Simulation summary

TaZrC (P31m)
functional: DFT-r2SCAN
ρ(300 K): 120.7 uOhm cm

Zr2NS (P6_3/mmc)
functional: DFT-PBEsol
ρ(300 K): 20.0 uOhm cm

Ca2SiAl (Cmcm), lattice parameters set to Ca2GaAl values
functional: DFT-r2SCAN
ρ(300 K): 51.7 uOhm cm

VW (Amm2)
functional: DFT-PBEsol
ρ(300 K): 9.8 uOhm cm

Ti2NP (R3m)
functional: DFT-r2SCAN
remark: doubtful
ρ(300 K): 23.2 uOhm cm

Ta2NbTiN4 (Pmm2), lattice parameters set to Ta2NbVN4 values
functional: DFT-r2SCAN
ρ(300 K): 30.2 uOhm cm

Ti2Si (P-62m)
functional: DFT-r2SCAN
ρ(300 K): 28.0 uOhm cm

HfZr2TiN4 (Pmm2)
functional: DFT-PBEsol
ρ(300 K): 17.5 uOhm cm

Ti2NbSb (P4/mmm)
functional: DFT-PBEsol
ρ(300 K): 25.7 uOhm cm

NbCu5 (F-43m), lattice parameters set to ZrCu5 values
functional: DFT-r2SCAN
remark: doubtful
ρ(300 K): 87.4 uOhm cm

SrCa2Al (P4/mmm)
functional: DFT-PBEsol
ρ(300 K): 33.0 uOhm cm

MgTi2C (P6_3/mmc)
functional: DFT-r2SCAN
ρ(300 K): 20.1 uOhm cm